Calculated properties

Hf–N bond scission by H$_3$PO$_4$(aq) in the HfF$_3$-NHHf(OH)$_3$ cluster model of an oxidized Hf nitride surface (3 added explicit waters, c(etchant) = 1 mol/L, via initial addition of the new group to the metal) was studied in ωB97M-V/SMD//B3LYP-D4 (remark: this method missed its lab check; includes the metal's uptake of water; the metal may hold too few waters; forms with a further bridge, which can be much lower, were left out), where its ΔE$_{el}$(separated reactants → reactant complex) equals -279.2 kJ/mol, its electronic energy of the first saddle point (Hf–O bond formation) measured from the separated reactants equals -263.1 kJ/mol, its electronic energy, with respect to the isolated reactants, of the intermediate with the bond unbroken and a new group other than H2O bound to the metal centre equals -339.1 kJ/mol, its electronic energy of TS2 (Hf-N bond cleavage) relative to the separated reactants equals -261.1 kJ/mol and its electronic energy of the post-reactive complex measured from the reactants at infinite separation equals -367.3 kJ/mol.